Simulation summary

| formula | space group | system | functional | result | expt. |
|---|---|---|---|---|---|
| TiP2S6 | R3 | - | DD-r2SCANH | excess of the least direct gap over the band gap by DD-r2SCANH 0.07 eV | - |
| CsBaAuC4 | I4mm | - | DFT-HSE06 | volume 27 Å³ per atom | - |
| Mg(SO3F)2·2H2O | P21/c | - | DD-r2SCANH | calculated band gap 11.2 eV | - |
| Th2CBiN | Cmme | - | DFT-r2SCAN | density 9.72 g/cm³; energy above competing phases 260 meV/atom; cohesive energy 6.22 eV/atom; states at Fermi level 0.53 per eV per atom | - |
| Fe2WGa | Fm-3m | - | DFT-r2SCAN | largest atomic moment 2.05 μB; magnetisation 0.00 T; size of the spin polarisation at Fermi level 0.0 %; lead of parallel spins over the best other order -245 meV per magnetic atom | - |
| chalcopyrite In0.5Ga0.5P | I-42d | - | DFT-r2SCAN | formation energy -0.4 eV per atom | - |
| L12 MnNi3 | - | double counting: fixed, kelvin: 600 | PBEsol+DMFT at 600 K with a fixed double counting, paramagnetic | paramagnet's gap by DMFT 0.0 eV; paramagnet's largest lasting local moment along one axis by DMFT 3.4 μB; largest instantaneous local moment along one axis by DMFT 3.61 μB | MnNi3 (ordered fcc, Pm-3m): band gap 0 eV (metallic, no gap) |
| RbAlO2 | Fd-3m | - | DFT-HSE06 | formation energy -2.6 eV per atom | - |
| D03 FeCo3 | - | - | DFT-PBE | density 8.56 g/cm³; energy above competing phases 61 meV/atom; cohesive energy 4.97 eV/atom; states at Fermi level 1.35 per eV per atom | - |
| LiOH·2H2O | I4cm | - | r2SCAN+rVV10 | calculated least direct gap 5.58 eV | - |
| K2BaAg2(CN)4 | I-4m2 | - | DFT-HSE06 | calculated least direct gap 1.01 eV | - |
| CsFe(SeO4)2 | P-3m1 | - | r2SCAN+U | calculated least direct gap 2.46 eV | - |